DFT results

## interstitial nitrogen just below the aluminum-terminated (110) surface of Al3Ti, the most weakly bound atom of an adsorbed layer of 10.0 N atoms/nm² (7 per cell), with the others left on the surface, most stable site 2.15 to 5 Å deep
rev-vdW-DF2 results
remark: the layer reconstructs the surface, and other reconstructions may be lower; a whole plane shifted sideways, so it may depend on the slab's size
height of N above the clean surface's top atoms: -2.51 Å
distance from N to the nearest Al: 1.91 Å
distance from N to the nearest Ti: 2.04 Å
distance from N to the nearest other N of the layer: 3.12 Å
Bader charge of N: -2.29 e

## the transition state for diffusion of N into the Al-terminated RuAl(100) surface, the most weakly bound atom of an adsorbed layer of 5.6 N atoms/nm² (4 per cell), with the others left on the surface, between its most stable site up to 2.15 Å deep and that 2.15 to 4.3 Å deep
rev-vdW-DF2 results
height of N above the clean surface's top atoms: -4.74 Å
distance from N to the nearest Al: 1.80 Å
distance from N to the nearest Ru: 1.84 Å
distance from N to the nearest other N of the layer: 5.80 Å
Bader charge of N: -1.40 e